{"formula": "(331)-oriented pyrochlore Lu2O7V2 surface", "case": "terminated by LuVO4 (out of Lu3VO4) over 2 O", "xc": "DFT-r2SCAN", "work function [eV]": 3.67}
{"formula": "(111)-oriented AlLa2Sb4 surface", "sg": "P-4m2", "case": "terminated by Al over La", "xc": "r²SCAN+rVV10", "work function [eV]": 3.30}
{"formula": "(100)-oriented TiW7 surface", "sg": "P4/mmm", "case": "terminated by 4 W over TiW3", "xc": "DFT-r2SCAN", "work function [eV]": 4.84}
{"formula": "(001)-oriented Al3Pt4SnSr2 surface", "sg": "P-4m2", "case": "terminated by a half layer of Sr over Pt", "xc": "DFT-r2SCAN", "work function [eV]": 2.46}
{"formula": "(001)-oriented CuIn4Pt surface", "sg": "P4/mmm", "case": "terminated by Cu over 2 In", "xc": "DFT-r2SCAN", "work function [eV]": 4.10}
{"formula": "(210)-oriented PdSbSe surface", "sg": "P213", "case": "terminated by 2 Sb over 2 Pd", "xc": "DFT-r2SCAN", "work function [eV]": 4.86}
{"formula": "(100)-oriented Cu3Y5 surface", "sg": "P4/mmm", "case": "terminated by Y2Cu2 over Y3Cu", "xc": "DFT-r2SCAN", "work function [eV]": 3.50}
{"formula": "(100)-oriented As3Mo2 surface", "sg": "C2/m", "case": "terminated by As over As and As", "xc": "DFT-r2SCAN", "work function [eV]": 5.29}
{"formula": "(100)-oriented BaGa2Pt surface", "sg": "Cmcm", "case": "terminated by BaGa2Pt over BaGa2Pt", "xc": "DFT-r2SCAN", "work function [eV]": 3.72}
{"formula": "(100)-oriented FeGa12Tb4 surface", "sg": "Im-3m", "case": "terminated by Ga over FeGa8", "xc": "DFT-r2SCAN", "work function [eV]": 4.43}
{"formula": "(001)-oriented Ba10Cu5O17 surface", "sg": "P-1", "case": "terminated by O over Ba (out of BaO) and Cu", "xc": "DFT-r2SCAN", "work function [eV]": 2.79}
{"formula": "(010)-oriented Ga2Ta surface", "sg": "Cmcm", "case": "terminated by Ta over Ga", "xc": "DFT-r2SCAN", "work function [eV]": 3.94}